DFT results

Task: estimate the r²SCAN+rVV10 result for Fm-3m MgO(100) on Pmn21 Ag3PS4(100).
Answer: W_sep 0.479 J m⁻², shortest distance across the interface 2.38 angstrom and interface dipole barrier -0.0644 eV

Task: estimate the r²SCAN+rVV10 result for a KCl(100)/ZnTe(100) stack.
Answer: W_sep 0.344 J m⁻², shortest distance across the interface 2.50 angstrom and interface dipole barrier -1.39 eV

Q: What does r²SCAN+rVV10 give for R-3m GeSb2Te4(0001) on I41/amd YVO4(100)?
A: The W_sep is 0.313 J m⁻², the shortest distance across the interface is 3.13 angstrom and the interface dipole barrier is -0.227 eV.

Q: What does r²SCAN+rVV10 give for a Pt₃Ge₂(001)/TiSi₂(111) (Fddd) stack?
A: The W_sep is 2.45 J m⁻², the shortest distance across the interface is 2.30 angstrom and the contact potential difference Φ(film) − Φ(substrate) is 0.300 eV.

Q: What does r²SCAN+rVV10 give for a TmAu(110)/Ca(111) stack?
A: The W_sep is 1.59 J m⁻², the shortest distance across the interface is 2.94 angstrom and the contact potential difference Φ(film) − Φ(substrate) is 0.501 eV.

Q: What does r²SCAN+rVV10 give for a bilayer of ZrTe₃ (remark: this method failed a lab check: work of separation)?
A: The work of separation W_sep is 0.375 J m⁻².

Q: What does r²SCAN+rVV10 give for a TiN(100)/Pd₂B(010) stack?
A: The W_sep is 1.56 J m⁻², the shortest distance across the interface is 2.13 angstrom and the contact potential difference Φ(film) − Φ(substrate) is -1.75 eV.

Task: estimate the r²SCAN+rVV10 result for a Cu(111)/cubic LaAlO₃(110) stack, lattice match 2 (remark: this method failed a lab check: work of separation).
Answer: W_sep 1.12 J m⁻²

Task: estimate the r²SCAN+rVV10 result for a SrZn₂P₂(101̄1)/La₂O₂Se(011̄1) stack.
Answer: W_sep 1.18 J m⁻², shortest distance across the interface 2.04 angstrom and interface dipole barrier 0.584 eV

Q: What does r²SCAN+rVV10 give for I4/mmm Tb2O2Te(103) on Pm-3m BaSnO3(110)?
A: The W_sep is 1.20 J m⁻², the shortest distance across the interface is 2.16 angstrom and the interface dipole barrier is -0.571 eV.

Task: estimate the r²SCAN+rVV10 result for Im-3m Mo(110) on I41/a NbO2(100) (remark: this method failed a lab check: work of separation).
Answer: W_sep 2.23 J m⁻²

Task: estimate the r²SCAN+rVV10 result for Fm-3m SnTe(110) on P2/c MgWO4(010).
Answer: W_sep 0.308 J m⁻², shortest distance across the interface 2.92 angstrom and interface dipole barrier -0.0668 eV

Task: estimate the r²SCAN+rVV10 result for a HfSiO₄(101)/ZrSe₃(001) stack.
Answer: W_sep 0.480 J m⁻², shortest distance across the interface 2.99 angstrom and interface dipole barrier 0.571 eV

Task: estimate the r²SCAN+rVV10 result for Pbam PbZrO3(100) on P213 RuSi(110).
Answer: W_sep 1.03 J m⁻², shortest distance across the interface 1.73 angstrom and interface dipole barrier -1.11 eV

Q: What does r²SCAN+rVV10 give for P63/mmc AuSn(10-10) on I-42d ZnSnP2(101) (remark: this method failed a lab check: work of separation)?
A: The W_sep is 1.16 J m⁻².

Q: What does r²SCAN+rVV10 give for an Au(111)/CaAl₄O₇(100) stack, lattice match 2 (remark: this method failed a lab check: work of separation)?
A: The W_sep is 0.606 J m⁻².

Task: estimate the r²SCAN+rVV10 result for a FeBO₃(0001)/Na₂Te(111) stack.
Answer: W_sep 0.540 J m⁻², shortest distance across the interface 2.30 angstrom and interface dipole barrier 1.97 eV

Task: estimate the r²SCAN+rVV10 result for an IrGe(011)/BaSiO₃(001) stack (remark: this method failed a lab check: work of separation).
Answer: W_sep 1.04 J m⁻²

Q: What does r²SCAN+rVV10 give for Pm-3m Ni3Si(110) on Fd-3m Mg2GeO4(110) (remark: this method failed a lab check: work of separation)?
A: The W_sep is 2.56 J m⁻².

Task: estimate the r²SCAN+rVV10 result for a ZrC(100)/cubic GaN(110) stack (remark: this method failed a lab check: work of separation).
Answer: W_sep 1.19 J m⁻²

Task: estimate the r²SCAN+rVV10 result for a TaB₂(101̄2)/Sc₃InN(100) stack.
Answer: W_sep 3.87 J m⁻², shortest distance across the interface 2.15 angstrom and contact potential difference Φ(film) − Φ(substrate) 0.710 eV

Q: What does r²SCAN+rVV10 give for F-43m ZnTe(110) on Pmn21 Cu2ZnSiS4(010)?
A: The W_sep is 0.487 J m⁻², the shortest distance across the interface is 2.54 angstrom and the interface dipole barrier is 0.0489 eV.

Q: What does r²SCAN+rVV10 give for a Ba₂ZrS₄(001)/HoN(100) stack?
A: The W_sep is 0.567 J m⁻², the shortest distance across the interface is 3.06 angstrom and the interface dipole barrier is -0.242 eV.

Q: What does r²SCAN+rVV10 give for an Ir₂Si(010)/Ru(101̄0) stack?
A: The W_sep is 5.14 J m⁻², the shortest distance across the interface is 2.25 angstrom and the contact potential difference Φ(film) − Φ(substrate) is 0.269 eV.